{"formula": "conversion of adsorbed CH2CHCHCH2 and adsorbed oxygen into adsorbed CH2CHCCH2 and adsorbed OH on Ru(10-15)", "xc": "rev-vdW-DF2", "remark": "this method missed its lab check", "transition-state energy relative to the separately adsorbed reactants [eV]": 2.04}
{"formula": "reaction MoCp2* + H* → Mo(Cp)* + CpH* on Mo(321)", "xc": "rev-vdW-DF2", "remark": "this method missed its lab check; the saddle is only one stage's, and another may be higher; the barrier may be far too high, as the path may not begin at the reactant's lowest pose; DFT didn't follow the whole path; the saddle is mainly another motion than the bond's breaking", "transition-state energy relative to the separately adsorbed reactants [eV]": 1.39}